Computed values

r2SCAN+D3(BJ) gives a two-dimensional structure of HfZr2TiSe8 (space group No. 10) (layer count 1) a cleavage energy of 0.36 J/m2.